We ran DFT-r2SCAN on a Zn atom (bonded to 5 O; 2.60 Å from the defect) at interstitial H (charge +1; as a hydroxyl; nearest metals Zn at 2.5 Å, Ga at 2.5 Å, Zn at 2.5 Å, Zn at 2.6 Å and Ga at 2.8 Å) in amorphous Ga-Zn oxide (Ga:Zn = 1:1) (remark: such values missed their lab check; a learned potential made the glass; includes a lasting rearrangement of the glass; the sign means little, as η is near 1) and found that its zinc-67 quadrupolar coupling C_Q is 19.3 MHz and its electric-field-gradient (EFG) asymmetry η is 0.92.
We ran HSE06 on r2SCAN geometries on a Zn atom (bonded to 3 O; to 4 O without the defect; 3.00 Å from the defect) at interstitial H (charge -1; as a hydroxyl; nearest metals Zn at 2.4 Å, Ga at 2.6 Å, Zn at 2.6 Å, Ga at 2.6 Å and Zn at 3.0 Å) in amorphous oxide of Ga and Zn in the atomic ratio 1:2 (remark: such values missed their lab check; a learned potential made the glass; metals trap two of the electrons, and in HSE06 such forms are almost never as stable as charge +1) and found that its zinc-67 quadrupolar coupling C_Q is -21.8 MHz.